Calculated properties

## Na1 P5 in P21/m
DD-r2SCANH results
bandgap difference (lowest direct − fundamental, DD-r2SCANH): 0.13 eV

## Ac2Br5Cl in Amm2
DD-r2SCANH with spin-orbit coupling results
bandgap difference (lowest direct − fundamental, DD-r2SCANH): 0.31 eV

## O3 Pb1 Te1 in R3c
DD-r2SCANH with spin-orbit coupling results
bandgap difference (lowest direct − fundamental, DD-r2SCANH): 0.00 eV

## Cs1 K2 Sb1 in Fm-3m
DD-r2SCANH with spin-orbit coupling results
bandgap difference (lowest direct − fundamental, DD-r2SCANH): 0.00 eV

## Al1 Au1 Cd2 Te4 in I-42m
DD-r2SCANH with spin-orbit coupling results
bandgap difference (lowest direct − fundamental, DD-r2SCANH): 0.00 eV

## Cs2 F6 Hf1 in P-3m1
DD-r2SCANH with spin-orbit coupling results
bandgap difference (lowest direct − fundamental, DD-r2SCANH): 0.00 eV

## Ra2AcTaO6 in R-3
DD-r2SCANH with spin-orbit coupling results
bandgap difference (lowest direct − fundamental, DD-r2SCANH): 0.03 eV

## delafossite YCuO2 in R-3m
DD-r2SCANH with spin-orbit coupling results
bandgap difference (lowest direct − fundamental, DD-r2SCANH): 0.09 eV

## CuZn2GaS4 in P-42m
DD-r2SCANH with spin-orbit coupling results
bandgap difference (lowest direct − fundamental, DD-r2SCANH): 0.00 eV

## α-AgGaO2 in R-3m
DD-r2SCANH with spin-orbit coupling results
bandgap difference (lowest direct − fundamental, DD-r2SCANH): 1.38 eV

## Ba2 Bi1 O6 Sb1 in R-3
DD-r2SCANH with spin-orbit coupling results
bandgap difference (lowest direct − fundamental, DD-r2SCANH): 1.12 eV

## Cl2 K1 Tl1 in I4/mmm
DD-r2SCANH with spin-orbit coupling results
bandgap difference (lowest direct − fundamental, DD-r2SCANH): 0.41 eV